Calculations on Zr3Ge3Ta2C2 [Fmmm] with r²SCAN+SOC yield a heat of formation of 0.38 eV atom⁻¹.
Calculations on CsAg2Br3 [Immm, No. 71] with MS1 yield a heat of formation of -0.90 eV atom⁻¹.
With DFT (LDA), we obtain for Sc4RuAg3 [P4/mmm, No. 123] a heat of formation of -0.44 eV atom⁻¹.
With DFT-HSE06, we obtain for Sc3Zn2Ga [P-3m1, No. 164] (remark: doubtful: it includes the strain energy of another functional's geometry) a heat of formation of -0.51 eV atom⁻¹.
Calculations on Ru3As2 [P-3m1, No. 164] with DFT-PBEsol yield a heat of formation of -0.08 eV atom⁻¹.
Calculations on Al6P5As [P-4m2] with DFT-r2SCAN yield a heat of formation of -0.72 eV atom⁻¹.
Calculations on Cs2AuH5 [I4mm, No. 107] with PBEsol+D3 yield a heat of formation of -0.29 eV atom⁻¹.
Calculations on Ir2PtNiAl2 [P4mm] with DFT-r2SCAN yield a heat of formation of -0.60 eV atom⁻¹.
Calculations on CuGa3As2Te2 [P-4m2] with DFT-r2SCAN yield a heat of formation of -0.38 eV atom⁻¹.
Calculations on MnGa2S3O [P1, No. 1] with DFT-HSE06 yield a heat of formation of -1.15 eV atom⁻¹.
With RPA@r²SCAN, we obtain for AuPt2 [P-3m1] a heat of formation of 0.07 eV atom⁻¹.
Calculations on Sr2PdH4 [I4/mmm, No. 139] with RPA@r²SCAN yield a heat of formation of -0.60 eV atom⁻¹.
Calculations on Sc2Se3 [C2/m] with r²SCAN-L yield a heat of formation of -1.88 eV atom⁻¹.
Calculations on ScLaO3 [C2/c] with DFT-PBEsol yield a heat of formation of -3.59 eV atom⁻¹.
With DFT (LDA), we obtain for Sc3In2N5 [Immm, No. 71] a heat of formation of -1.39 eV atom⁻¹.
With RPA@r²SCAN, we obtain for HfMoVN3 [Imm2] (remark: doubtful: it includes the strain energy of another functional's geometry) a heat of formation of -0.99 eV atom⁻¹.
Calculations on Sb3Ga2N4As [R3m] with DFT-r2SCAN yield a heat of formation of 0.30 eV atom⁻¹.
With DFT-r2SCAN, we obtain for Li2CaO2 [P-3m1, No. 164] a heat of formation of -2.50 eV atom⁻¹.
With RPA@r²SCAN, we obtain for wolframite-type indium orthovanadate [P2/c, No. 13] (remark: doubtful: it includes the strain energy of another functional's geometry) a heat of formation of -2.12 eV atom⁻¹.
With PET-OMAD-S (machine-learned potential), we obtain for W2NbIr [Ama2, No. 40] a heat of formation of -0.16 eV atom⁻¹.
With DFT-PBEsol, we obtain for K2ScSbTe3S [Pm, No. 6] a heat of formation of -0.96 eV atom⁻¹.
With DFT-PBEsol, we obtain for lutetium orthoniobate (LuNbO4) [P4/nbm, No. 125] a heat of formation of -3.19 eV atom⁻¹.
Calculations on CaVNiAs2 [I-4m2, No. 119] with N12 yield a heat of formation of -0.67 eV atom⁻¹.
With DFT-r2SCAN, we obtain for Pb2ZnSSe2 [P3m1, No. 156] a heat of formation of -0.57 eV atom⁻¹.
Calculations on Y6Ru4AgAu [I4/mmm, No. 139] with vdW-DF3-opt1 yield a heat of formation of -0.48 eV atom⁻¹.
Calculations on RbK2H2F [I4/mmm, No. 139] with rSCAN yield a heat of formation of -1.13 eV atom⁻¹.
With DFT-r2SCAN, we obtain for AuCoP [P4/nmm] a heat of formation of -0.05 eV atom⁻¹.
Calculations on Zr6Ga2P [P-62m] with DFT-HSE06 yield a heat of formation of -0.80 eV atom⁻¹.
With DFT (LDA), we obtain for TaNO [I41md] a heat of formation of -2.20 eV atom⁻¹.
With DFT (LDA), we obtain for YNbS4 [C2/c, No. 15] (remark: doubtful: it includes the strain energy of another functional's geometry) a heat of formation of -1.44 eV atom⁻¹.
With DFT (LDA), we obtain for LaFBrI [R3m] a heat of formation of -2.94 eV atom⁻¹.
With r²SCAN+rVV10+SOC, we obtain for Sn2Hg2SeTe3 [R3m, No. 160] (remark: doubtful: it includes the strain energy of another functional's geometry) a heat of formation of -0.21 eV atom⁻¹.